Sm3CuGeS7 (P63): theory against experiment

### Density
| source | value | notes |
|---|---|---|
| HSE06 | 5.31 g/cm³ | calculated |
| r2SCAN | 5.28 g/cm³ | calculated |
| r2SCANh | 5.3 g/cm³ | calculated |
| measured | 5.382 g/cm³ | hexagonal, calculated from X-ray cell |
| measured | 5.3768 g/cm³ | hexagonal, calculated from X-ray cell |